Simulation summary

Q: What does r²SCAN give for hexagonal Hg$_{7}$Ti$_{10}$N$_{6}$ (P6$_{3}$/mmc)?
A: The shear modulus is 72 GPa and the Young's modulus is 185 GPa.

Q: What does r²SCAN give for monoclinic ThBi$_{2}$O$_{4}$S (P2/m)?
A: The density is 9.02 g/cm³, the energy above competing phases is 31 meV/atom and the cohesive energy is 5.30 eV/atom.